{"compound": "orthorhombic Fe2Ti4As3", "space_group": "Amm2, orthorhombic", "method": "r2SCAN meta-GGA", "net spin moment [μB per atom]": 0.4}
{"compound": "B19 MoRh", "space_group": "Pmma", "system": "(001) surface, 19.1 Å film", "method": "HISS", "computed energy gap [eV]": 0.0, "measured": "bulk MoRh (phase not stated): band gap 0 eV (a metal, no gap)"}
{"compound": "Ga3Al2PAs4", "space_group": "Cm", "method": "DFT-LDA", "computed smallest direct gap [eV]": 1.024}
{"compound": "orthorhombic ZnHg2S3", "space_group": "Cmc2_1, orthorhombic", "method": "Stillinger-Weber (force field)", "lowest q = 0 optical phonon frequency ν_opt (minus sign if imaginary) [cm⁻¹]": 58.22}